{"formula": "Li2NpSnBr8", "sg": "#2", "xc": "r2SCAN+U", "distance to the convex hull [meV per atom]": 66, "ρ_calc [g cm⁻³]": 4.26}